SiC (silicon carbide) in P6₃mc, chlorine on the carbon sublattice at a threading edge dislocation with b = 1/3⟨11-20⟩, 4H, Burgers vector b = 1/3⟨11-20⟩, dislocation line ∥ [0001], (1-100) glide plane, most stable core found, one defect every 10.1 Å along the dislocation by r2SCAN meta-GGA → nearest-neighbor distance of Cl at the dislocation core, charge state +1 2.21 Å, Löwdin atomic charge of Cl at the dislocation core (defect charge state +1) 0.04 e, distance of the lowest-energy site from the dislocation core centre, charge state +1 1.1 Å, excess Voronoi volume of its most stable site in the clean dislocation core, for charge state +1 35.0 %